## HfPd5In4(101) surface in P4/mmm, 9.7 Å film
HSE12s results
calculated band gap: 0.00 eV

## Sc3Ga4Ge2(10-10) surface in P-62m, 11.9 Å film
LDA results
calculated band gap: 0.00 eV

## VSe2H in R3m
HSE06+D3(BJ) results
calculated band gap: 1.38 eV

## Mn3Ga4(10-11) surface in R-3m, 7.1 Å film
HSE06 results
calculated band gap: 0.00 eV